{"compound": "amorphous InGaZnO4 (cooled at 3 K/ps)", "system": "Ga atom (with a share of the trapped electrons; neighbours O at 1.88, 1.90, 1.98 and 2.01 Å; nearest metal In at 2.62 Å; 4.37 Å from the defect) at interstitial H (charge -1; as a hydroxyl; nearest metals Ga at 2.2 Å, In at 2.5 Å, Zn at 2.6 Å, Ga at 2.7 Å and Ga at 2.8 Å)", "method": "LAK ΔSCF on r2SCAN geometries", "remark": "not checked against measurements; a learned potential made the glass; it may ionize in a larger cell; metals trap two of the electrons, and in HSE06 such forms are almost never as stable as charge +1; includes a lasting rearrangement of the glass; without the cell's charged background, about 0.2 eV higher per unit of positive charge", "EB(Ga 2p) − ⟨EB(Ga 2p, defect-free film)⟩ [eV]": -0.26}